Calculated properties

Within r2SCAN+rVV10, Ni replacing Cu in chalcopyrite copper aluminium diselenide (1/16 substitution) (remark: doubtful: it includes the strain energy of another functional's geometry) is found to have a ΔE_sub of 0.64 eV.
Within PBEsol, a thin film exposing the (101̄0) face of Ca₂RhZn₃ (approximately 9 Å thick, indexed in the ordered unit cell, with Sr on the outermost Ca sites) is found to have a density of states within about 0.2 eV of the Fermi energy of 0.563 states/eV per atom.
Within HSE06, tetragonal LaCr₂Si₂C (#123) is found to have a calculated VBM–CBM gap of 0.00 eV.
Within HSE12s, Ca replacing Mg (next to 2 Bi and 10 Mg) in hexagonal Mg₁₄MnBi (#187) (1/42 substitution) is found to have a density of states within about 0.4 eV of the Fermi energy of 0.388 states/eV per atom, a spin polarisation near the Fermi level of -8.51 %, a M_tot per cell of 14.03 Bohr magnetons and a largest atomic spin magnetic moment of 4.787 Bohr magnetons.
A neutral vacant Ti site (site 2 of 2) in monoclinic HfTi₄C₅ (#12) (30-atom supercell, referenced to the pure elements) was studied in r2SCAN+SOC (remark: doubtful: it includes the strain energy of another functional's geometry), where its ΔE_f equals 9.34 eV.
Within HSE12s+SOC, the (110) facet of cubic NbW₃ (#225) (film thickness 9.0 Å) (remark: doubtful: it includes the strain energy of another functional's geometry) is found to have a specific surface energy of 3.52 J/m².
A neutral vacant Mo site (site 1 of 3) in trigonal TaMo₂N₃ (#162) (36-atom supercell, referenced to the pure elements) was studied in HSE06 (remark: doubtful: it includes the strain energy of another functional's geometry), where its ΔE_f equals 0.75 eV.
tetragonal YPt₂Ge₂ (#129) was studied in SevenNet-l3i5 (machine-learned potential) (remark: doubtful: it relaxed to a cell whose proportions differ from the given one's by over 8%), where its lowest zone-center optical phonon frequency (negative if imaginary) equals 39.04 cm⁻¹.
Within LDA, monoclinic GaAlAsSb (#8) (remark: doubtful: it includes the strain energy of another functional's geometry) is found to have a ΔH_f of -0.01 eV per atom.
A neutral H interstitial in In4NP2As (Pmm2) (32-atom cell, from the pure elements) was studied in LDA (remark: doubtful: it includes the strain energy of another functional's geometry), where its ΔE_f equals 0.07 eV.
The (11-20) surface of Co4PdNi (P3m1) (7.6 Å film) was studied in r²SCAN, where its magnetization M equals 1.45 Bohr magnetons per atom.
The (112̄0) facet of hexagonal ScZrCu₄Ga₂ (#187) (film thickness 8.3 Å) was studied in HSE06 (remark: doubtful: it includes the strain energy of another functional's geometry), where its specific surface energy equals 1.78 J/m².
Within BLYP, the (010) facet of monoclinic Sc₂MnFeCGe₂ (#8) (film thickness 5.5 Å) is found to have a density of states within about 0.2 eV of the Fermi energy of 0.751 states/eV per atom, a spin polarisation near the Fermi level of 3.71 % and a largest atomic spin magnetic moment of 2.150 Bohr magnetons.
The (110) facet of tetragonal Zr₂Ni₂GeSb (#122) (film thickness 4.2 Å) was studied in PBEsol, where its density of states within about 0.2 eV of the Fermi energy equals 1.074 states/eV per atom.
Within HSE06, the (010) facet of orthorhombic BaNiGe (#62) (film thickness 4.2 Å) (remark: doubtful: it includes the strain energy of another functional's geometry) is found to have a specific surface energy of 1.00 J/m².
Within PBEsol, the (100) surface of Zn5SSe2Te2 (I-4m2) (8.2 Å film) is found to have a VBM depth below vacuum of 5.19 eV.